Calculated properties

crystal & symmetry & method & result \\
\hline
NaInTe2 & R-3m & the study of doping limits (r2SCAN+rVV10, against HSE06's band edges) & p-type doping limit above the valence-band top 0.41 eV; n-type doping limit below the conduction-band bottom -0.55 eV \\
Zn$_2$PdO$_4$ & Cmmm & the study of doping limits (r2SCAN, against HSE06's band edges) & p-type doping limit above the valence-band top 1.01 eV \\
InSe & Pnnm & the study of doping limits (r2SCAN+rVV10, against HSE06's band edges) & p-type doping limit above the valence-band top -0.16 eV; n-type doping limit below the conduction-band bottom -0.48 eV \\
CdPt$_4$S$_5$ & I$\bar{4}$m2 & the study of doping limits (r2SCAN+rVV10, against HSE06's band edges) & p-type doping limit above the valence-band top 0.27 eV; n-type doping limit below the conduction-band bottom 0.79 eV \\